| Crystal | Symmetry | System | Theory | Remark | Photon energy of vertical emission on electron capture at charge -1, if radiative [eV] | Vertical optical ionization energy, electron to the conduction band, initial charge state -2 [eV] |
|---|---|---|---|---|---|---|
| monoclinic hafnium oxide | P2<sub>1</sub>/c, No. 14 | substitutional Pd impurity at the Hf site, total magnetization (μB): 1 for q = -1, 0 for q = -2, metastable minimum for q = -2 | r²SCAN | a lower electronic state was found; such energies were too low in their lab check | 0.80 | 2.74 |